According to B2GP-PLYP-D3(BJ)//ωB97X-D3(BJ), the gas-phase electron-impact dissociative ionization e + TaCl5(CO) → TaCl5⁺ + CO + 2e (remark: not checked against measurements) has a 0 K thermochemical limit for the reaction of 10.70 eV.
According to PBE0-D3(BJ)//ωB97X-D3(BJ), the gas-phase dissociative electron attachment e⁻ + Ta(SiH3)F4 → TaF4 + SiH3⁻ (remark: not checked against measurements) has a 0 K thermochemical limit for the reaction of 0.96 eV.
At the ωB97M-V//ωB97X-D3(BJ) level, the gas-phase ion-pair formation e⁻ + Ti(NMe2)4 → Ti(NMe2)3⁺ + NMe2⁻ + e⁻ (remark: not checked against measurements) shows a 0 K thermochemical limit for the reaction of 8.54 eV.
At the CCSD(T)//ωB97X-D3(BJ) level, the dissociative (e,2e) reaction of gas-phase C3F6 leading to neutral CF3CFCF and the F⁺ ion (parent molecule: hexafluoropropene) shows a 0 K thermochemical limit for the reaction of 22.72 eV.
According to B2GP-PLYP-D3(BJ)//ωB97X-D3(BJ), the dissociative attachment process e + MnO2F → O⁻ + MnOF in the gas phase (remark: not checked against measurements; a ground state's spin is unsure; spin-contaminated) has a 0 K thermochemical limit for the reaction of 2.61 eV.
According to ωB97M-V//ωB97X-D3(BJ), the gas-phase ion-pair formation e⁻ + Hf(SiH3)(OMe)3 → Hf(SiH3)(OMe)2⁺ + OCH3⁻ + e⁻ (remark: not checked against measurements) has a 0 K thermochemical limit for the reaction of 10.01 eV.
At the ωB97M-V//ωB97X-D3(BJ) level, the gas-phase dissociative ionization e⁻ + GeF4(py) → GeF4⁺ + pyridine + 2 e⁻ (py: pyridine) (remark: not checked against measurements) shows a 0 K thermochemical limit for the reaction of 15.50 eV.
According to PBE0-D3(BJ)//ωB97X-D3(BJ), the electron-induced dipolar dissociation of gaseous MoOF4 into F⁻ and MoOF3⁺ (remark: not checked against measurements) has a 0 K thermochemical limit for the reaction of 10.19 eV.
According to CCSD(T)//ωB97X-D3(BJ), the gas-phase dissociative electron attachment e⁻ + BCl(OEt) → B(OEt)⁻ (as loosely held pieces) + Cl (remark: not checked against measurements) has a 0 K thermochemical limit for the reaction of 2.21 eV.
According to r²SCAN-D4//ωB97X-D3(BJ), the dissociative attachment process e + SbH2(SH) → H⁻ + SbH(SH) in the gas phase (remark: not checked against measurements) has a 0 K thermochemical limit for the reaction of 1.89 eV.
At the CCSD(T)//ωB97X-D3(BJ) level, the gas-phase ion-pair formation e⁻ + NHBr → NBr⁺ + H⁻ + e⁻ (remark: not checked against measurements) shows a 0 K thermochemical limit for the reaction of 13.03 eV.
At the ωB97M-V//ωB97X-D3(BJ) level, the gas-phase ion-pair formation e⁻ + ZnMe(OPh) → ZnMe⁺ + OPh⁻ + e⁻ (remark: not checked against measurements) shows a 0 K thermochemical limit for the reaction of 8.22 eV.
According to CCSD(T)//ωB97X-D3(BJ), the electron-induced dipolar dissociation of gaseous SbO2Br into Br⁻ and SbO2⁺ (remark: not checked against measurements; a ground state's spin is unsure) has a 0 K thermochemical limit for the reaction of 9.13 eV.
At the B2GP-PLYP-D3(BJ)//ωB97X-D3(BJ) level, the gas-phase dissociative electron attachment e⁻ + SiCl2(py) → SiCl2⁻ + pyridine (py: pyridine) (remark: not checked against measurements) shows a 0 K thermochemical limit for the reaction of -0.09 eV.
According to B2GP-PLYP-D3(BJ)//ωB97X-D3(BJ), the gas-phase ion-pair formation e⁻ + Si(NMe2)(OMe)3 → Si(NMe2)(OMe)2⁺ + OCH3⁻ + e⁻ (remark: not checked against measurements) has a 0 K thermochemical limit for the reaction of 9.27 eV.
At the r²SCAN-D4//ωB97X-D3(BJ) level, the dissociative attachment process e + HfOI → O + HfI⁻ in the gas phase (remark: not checked against measurements) shows a 0 K thermochemical limit for the reaction of 7.01 eV.
According to PBE0-D3(BJ)//ωB97X-D3(BJ), the gas-phase dissociative ionization e⁻ + W(NtBu)2(NMe2)2 → W(NtBu)2(NMe2)⁺ + NMe2 + 2 e⁻ (remark: not checked against measurements) has a 0 K thermochemical limit for the reaction of 10.05 eV.
At the B2GP-PLYP-D3(BJ)//ωB97X-D3(BJ) level, the gas-phase dissociative ionization e⁻ + ZnMe(OiPr) → ZnMe + OiPr⁺ (rearranged) + 2 e⁻ (remark: not checked against measurements) shows a 0 K thermochemical limit for the reaction of 9.45 eV.
According to r²SCAN-D4//ωB97X-D3(BJ), the gas-phase dissociative ionization e⁻ + FeCl(CO) → FeCl⁺ + CO + 2 e⁻ (remark: not checked against measurements) has a 0 K thermochemical limit for the reaction of 10.10 eV.
According to CCSD(T)//ωB97X-D3(BJ), the gas-phase ion-pair formation e⁻ + SiH2(NEt2) → SiH2⁻ + NEt2⁺ (rearranged) + e⁻ (remark: not checked against measurements) has a 0 K thermochemical limit for the reaction of 6.98 eV.
According to B2GP-PLYP-D3(BJ)//ωB97X-D3(BJ), the gas-phase dissociative ionization e⁻ + SiMe3(NCO) → SiMe2(NCO) + CH3⁺ + 2 e⁻ (remark: not checked against measurements) has a 0 K thermochemical limit for the reaction of 13.66 eV.
At the r²SCAN-D4//ωB97X-D3(BJ) level, the gas-phase dissociative ionization e⁻ + RhCp(C2H4)(CO) → RhCp(C2H4)⁺ + CO + 2 e⁻ (remark: not checked against measurements) shows a 0 K thermochemical limit for the reaction of 9.01 eV.
According to r²SCAN-D4//ωB97X-D3(BJ), the electron-induced dipolar dissociation of gaseous HSO2 into H⁻ and SO2⁺ (remark: not checked against measurements) has a 0 K thermochemical limit for the reaction of 12.35 eV.
At the B2GP-PLYP-D3(BJ)//ωB97X-D3(BJ) level, the gas-phase dissociative ionization e⁻ + CH2(SiMe3)2 → (CH3)2SiCH2Si(CH3)3⁺ (rearranged) + CH3 + 2 e⁻ (parent molecule: bis(trimethylsilyl)methane) (remark: not checked against measurements) shows a 0 K thermochemical limit for the reaction of 9.56 eV.
According to PBE0-D3(BJ)//ωB97X-D3(BJ), the gas-phase ion-pair formation e⁻ + TaCl4(OtBu) → TaCl4⁻ + OtBu⁺ (rearranged) + e⁻ (remark: not checked against measurements; a ground state's spin is unsure) has a 0 K thermochemical limit for the reaction of 8.29 eV.
At the CCSD(T)//ωB97X-D3(BJ) level, the dissociative attachment process e + InFCl2 → F + InCl2⁻ in the gas phase (remark: not checked against measurements) shows a 0 K thermochemical limit for the reaction of 1.18 eV.
At the r²SCAN-D4//ωB97X-D3(BJ) level, the gas-phase dissociative ionization e⁻ + SiCl(NH2)3 → Si(NH2)3 + Cl⁺ + 2 e⁻ (remark: not checked against measurements) shows a 0 K thermochemical limit for the reaction of 18.01 eV.
At the B2GP-PLYP-D3(BJ)//ωB97X-D3(BJ) level, the gas-phase dissociative electron attachment e⁻ + GaH2(OEt) → GaH2 + OEt⁻ (remark: not checked against measurements) shows a 0 K thermochemical limit for the reaction of 2.48 eV.
According to ωB97M-V//ωB97X-D3(BJ), the gas-phase dissociative electron attachment e⁻ + Hf(vinyl)4 → Hf(vinyl)3⁻ + C2H3 (remark: not checked against measurements) has a 0 K thermochemical limit for the reaction of 3.48 eV.
According to ωB97M-V//ωB97X-D3(BJ), the electron-induced dipolar dissociation of gaseous AsFBr2 into Br⁻ and AsFBr⁺ (remark: not checked against measurements) has a 0 K thermochemical limit for the reaction of 8.03 eV.
According to PBE0-D3(BJ)//ωB97X-D3(BJ), the gas-phase dissociative electron attachment e⁻ + SnCl3(acac) → SnCl3⁻ + acac (acac: acetylacetonato) (remark: not checked against measurements) has a 0 K thermochemical limit for the reaction of -1.03 eV.
At the r²SCAN-D4//ωB97X-D3(BJ) level, the gas-phase dissociative electron attachment e⁻ + MgCl(OEt) → MgCl + OEt⁻ (remark: not checked against measurements) shows a 0 K thermochemical limit for the reaction of 2.24 eV.